First-principles data

NiAu4Cu5 (space group P4/mmm), (101) surface, 11.0 Å film
functional: HSE06
remark: doubtful: it includes the strain energy of another functional's geometry
surface energy: 1.32 J/m²

NbSe4 (space group P4/mcc, #124), (100) facet, 17.6 Å film
functional: PBEsol
surface energy: 0.16 J/m²

Rh5V4 (space group I4/mmm, #139), (100) facet, 8.0 Å film
functional: r²SCAN+D3(BJ)
surface energy: 3.18 J/m²

AlBiO4 (space group Cmmm, #65), (100) facet, 13.0 Å film
functional: vdW-DF3-opt2
remark: doubtful: it includes the strain energy of another functional's geometry
surface energy: 1.53 J/m²

NiAgBi2 (space group P-3m1), (11-20) surface, 12.9 Å film
functional: PET-OMat-S (machine-learned potential)
surface energy: 0.57 J/m²

CMn6N2 (space group P-31m, #162), (11-20) facet, 4.7 Å film
functional: r2SCAN
remark: doubtful
surface energy: 1.84 J/m²

CuP4 (space group P2_1/c, #14), (010) facet, 7.3 Å film
functional: MACE-MPA-0 (machine-learned potential)
surface energy: 0.51 J/m²

ZnTe (space group P42/mnm), (100) surface, 14.8 Å film
functional: bond-order (force field)
surface energy: 0.47 J/m²
experimental value: ZnTe (F-43m): surface energy = 0.56 J/m² ((110) face, fracture energy, fracture experiments)